Simulation summary

When In7Si (Im-3m) is calculated with DFT (r2SCAN), the mass density is 6.85 g cm⁻³, the formation energy ΔEcp relative to the most competing phases is 196 meV per atom, the cohesive energy per atom is 2.49 eV/atom and the density of states at the Fermi level is 0.50 per eV per atom.

When LaHfNbO5 (P21) is calculated with r2SCAN+rVV10, the formation energy is -3.51 eV/atom.

We ran DFT (r2SCAN) on the (100) facet of PdTi2O6 (Cmmm) and found that its specific surface energy is 0.98 J m⁻².

When Ni2Pd9AlTe2 (P4/mmm) is calculated with DFT (r2SCAN), the elastic shear modulus is 46 GPa and the E-modulus is 126 GPa.

We ran r2SCAN+rVV10 on MnGaAlTe3Se (P2) and found that its bulk modulus B is 35 GPa.

We ran r2SCAN+rVV10 on K5Ti6Te12 (Pm) and found that its cell volume per atom is 30.4 A^3/atom.

We ran r2SCAN+rVV10 on LaAuS (Cmcm) and found that its magnetization M is 0.00 μB/atom.

When Zr2CuSi (I41md) is calculated with DFT (r2SCAN), the cell volume per atom is 17.9 A^3/atom.

We ran DFT (PBEsol) on Nb2V10Au3Hg (Pmmm) and found that its cell volume per atom is 14.7 A^3/atom.

When MnCo2Ga5 (R-3m) is calculated with DFT (r2SCAN), the bulk modulus B is 100 GPa.

We ran DFT (r2SCAN) on La3NiO4 (P3m1) (remark: the magnetic order is undecided) and found that its magnetization M is 0.02 μB/atom.

When HfMnGe (Pnma) is calculated with DFT (r2SCAN), the elastic shear modulus is 88 GPa and the E-modulus is 216 GPa.

When the (021) facet of Y6Rh5Cu (Cmmm) is calculated with DFT (r2SCAN), the WF is 3.01 eV.

When ScNiAl2 (Cmcm) is calculated with DFT (r2SCAN), the magnetization M is 0.00 μB/atom.

When Zr2GeO2 (I4/mmm) is calculated with DFT (r2SCAN), the cell volume per atom is 14.7 A^3/atom.

When YRuO4(O2)Cl (P2/m) is calculated with r2SCAN+rVV10, the formation energy is -1.39 eV/atom.